Simulation summary

PET-OMat-S (machine-learned potential) run on Cu1 Hf1 Li3 Zn1 [R3m] finished: Voigt–Reuss–Hill shear modulus = 29.74 GPa, modulus of elasticity (Hill average) = 75.74 GPa, single-crystal elastic constant C11 = 102.6 GPa, single-crystal elastic constant C12 = 37.33 GPa, single-crystal elastic constant C13 = 35.04 GPa, single-crystal elastic constant C33 = 83.75 GPa
SevenNet-0 (machine-learned potential) run on Mo1 Pt1 Ru1 Ta1 [Ama2] (remark: doubtful: the cell is unstable against strain in DFT) finished: Voigt–Reuss–Hill shear modulus = 44.00 GPa, modulus of elasticity (Hill average) = 124.8 GPa, Poisson's ratio (Voigt–Reuss–Hill average) = 0.418, isotropic aggregate V_P = 4.578 km/s, transverse elastic wave velocity in the polycrystal = 1.718 km/s, elastic Debye temperature θ_D = 230.5 K
GGA-PBEsol run on Cd1 In1 O4 Y1 [R3m] finished: Voigt–Reuss–Hill shear modulus = 27.46 GPa, modulus of elasticity (Hill average) = 76.94 GPa, single-crystal elastic constant C11 = 187.5 GPa, single-crystal elastic constant C12 = 149.3 GPa, single-crystal elastic constant C13 = 79.10 GPa
PET-OMAD-S (machine-learned potential) run on La1 Rh1 Sn3 [I4mm] finished: Voigt–Reuss–Hill shear modulus = 11.77 GPa, modulus of elasticity (Hill average) = 33.69 GPa, single-crystal elastic constant C11 = 111.5 GPa, single-crystal elastic constant C12 = 66.55 GPa, single-crystal elastic constant C13 = 62.74 GPa, single-crystal elastic constant C33 = 121.6 GPa
GGA-PBEsol run on stannite Ag₂ZnSnS₄ finished: Voigt–Reuss–Hill shear modulus = 18.88 GPa, modulus of elasticity (Hill average) = 51.72 GPa, single-crystal elastic constant C11 = 77.23 GPa, single-crystal elastic constant C12 = 57.85 GPa, single-crystal elastic constant C13 = 59.57 GPa, single-crystal elastic constant C33 = 90.10 GPa
SevenNet-l3i5+D3(BJ) (machine-learned potential) run on YGaCO [R-3m] finished: Voigt–Reuss–Hill shear modulus = 78.53 GPa, modulus of elasticity (Hill average) = 200.5 GPa, single-crystal elastic constant C11 = 262.5 GPa, single-crystal elastic constant C12 = 90.92 GPa, single-crystal elastic constant C13 = 101.2 GPa, single-crystal elastic constant C33 = 234.5 GPa
PET-OMat-S+D3(BJ) (machine-learned potential) run on ordered Al₀.₅In₁.₅S₃ [Cm] finished: Voigt–Reuss–Hill shear modulus = 12.49 GPa, modulus of elasticity (Hill average) = 31.59 GPa, highest zone-center phonon frequency of the computed cell = 486.8 cm^-1, alloy formation enthalpy from the I41md parent compounds In₂S₃ and Al₂S₃ = -3.336 meV atom⁻¹, Poisson's ratio (Voigt–Reuss–Hill average) = 0.264, isotropic aggregate V_P = 3.414 km/s
PET-OMat-S (machine-learned potential) run on Ga3 In1 P2 Sb2 [R3m] finished: Voigt–Reuss–Hill shear modulus = 26.17 GPa, modulus of elasticity (Hill average) = 66.71 GPa, single-crystal elastic constant C11 = 81.15 GPa, single-crystal elastic constant C12 = 29.09 GPa, single-crystal elastic constant C13 = 29.46 GPa, single-crystal elastic constant C33 = 109.0 GPa
PET-MAD-S 1.6 (machine-learned potential) run on In1 Rb1 Se1 [Cmcm] finished: Voigt–Reuss–Hill shear modulus = 10.00 GPa, modulus of elasticity (Hill average) = 26.52 GPa, Poisson's ratio (Voigt–Reuss–Hill average) = 0.325, isotropic aggregate V_P = 2.902 km/s, transverse elastic wave velocity in the polycrystal = 1.477 km/s, elastic Debye temperature θ_D = 152.6 K
GGA-PBEsol run on Al2 As2 Ga1 In1 P1 Sb1 [Pm] finished: Voigt–Reuss–Hill shear modulus = 33.20 GPa, modulus of elasticity (Hill average) = 84.69 GPa, highest zone-center phonon frequency of the computed cell = 402.1 cm^-1, alloy formation enthalpy from the Pm parent compounds GaAl₃As₂PSb and GaIn₃As₂PSb = 0.043 meV atom⁻¹, Poisson's ratio (Voigt–Reuss–Hill average) = 0.276, empirical-model Hv = 5.012 GPa
PET-OMAD-S (machine-learned potential) run on Cl6 Li1 Na1 Sr2 [R3] finished: Voigt–Reuss–Hill shear modulus = 9.15 GPa, modulus of elasticity (Hill average) = 23.98 GPa, single-crystal elastic constant C11 = 36.94 GPa, single-crystal elastic constant C12 = 19.57 GPa, single-crystal elastic constant C13 = 15.06 GPa, single-crystal elastic constant C33 = 23.44 GPa
GGA-PBEsol run on Sc2AlInO6 [P21/c] finished: Voigt–Reuss–Hill shear modulus = 76.77 GPa, modulus of elasticity (Hill average) = 202.3 GPa, highest zone-center phonon frequency of the computed cell = 685.2 cm^-1, Poisson's ratio (Voigt–Reuss–Hill average) = 0.317, isotropic aggregate V_P = 7.445 km/s, transverse elastic wave velocity in the polycrystal = 3.851 km/s
MACE-MPA-0+D3(BJ) (machine-learned potential) run on Sc3AlGeO8 [Cm] finished: Voigt–Reuss–Hill shear modulus = 51.03 GPa, modulus of elasticity (Hill average) = 135.4 GPa, highest zone-center phonon frequency of the computed cell = 723.8 cm^-1, Poisson's ratio (Voigt–Reuss–Hill average) = 0.327, isotropic aggregate V_P = 6.956 km/s, transverse elastic wave velocity in the polycrystal = 3.530 km/s
SOGGA run on Cd4 Hg2 S3 Se3 [P3m1] finished: Voigt–Reuss–Hill shear modulus = 15.13 GPa, modulus of elasticity (Hill average) = 41.71 GPa, single-crystal elastic constant C11 = 79.55 GPa, single-crystal elastic constant C12 = 51.05 GPa, single-crystal elastic constant C13 = 41.82 GPa, single-crystal elastic constant C33 = 88.03 GPa
PET-OMat-S (machine-learned potential) run on Bi2 Ca1 Zr1 [R3̄m] finished: Voigt–Reuss–Hill shear modulus = 19.67 GPa, modulus of elasticity (Hill average) = 51.87 GPa, single-crystal elastic constant C11 = 70.02 GPa, single-crystal elastic constant C12 = 28.39 GPa, single-crystal elastic constant C13 = 42.27 GPa, single-crystal elastic constant C33 = 63.69 GPa
PET-OMAD-S (machine-learned potential) run on As1 N1 Si1 [P2₁3] finished: Voigt–Reuss–Hill shear modulus = 87.14 GPa, modulus of elasticity (Hill average) = 220.7 GPa, highest zone-center phonon frequency of the computed cell = 628.1 cm^-1, alloy formation enthalpy from the Pa3̄ parent compounds SiN₂ and SiAs₂ = 441.3 meV atom⁻¹, Poisson's ratio (Voigt–Reuss–Hill average) = 0.267, isotropic aggregate V_P = 7.149 km/s